| Formula | Symmetry | System | Method | Remark | Result |
|---|---|---|---|---|---|
| W$_{2}$IrNi | Pmm2 | - | r2SCAN | - | density of states within about 0.2 eV of the Fermi level 0.617 states/eV per atom; mean Fermi velocity 4.429 10⁵ m/s |
| Ba$_{2}$ZnF$_{6}$ | P$\bar{3}$m1 | -0.75% uniaxial strain along [0001] | r2SCAN | - | calculated smallest direct gap 6.766 eV |
| InGa2N3 | Imm2 | - | LDA | - | volume 12.3 Å³ per atom |
| SrY$_{2}$F$_{8}$ | C2/m | - | r2SCAN | - | mean electron mass 1.02 electron masses |
| Mn$_{3}$Co | Pm$\bar{3}$m | - | PBEsol | doubtful | energy of formation -0.03 eV per atom |
| La$_{4}$Pb$_{3}$SiO$_{4}$ | I4mm | - | GAM | - | volume 24.6 Å³ per atom |
| Al2Ga2N3P | Cm | - | r2SCAN | - | mean electron mass 0.22 electron masses |
| ZnGa$_{6}$SiN$_{8}$ | P$\bar{4}$2m | - | HSE06 | - | calculated band gap 3.06 eV |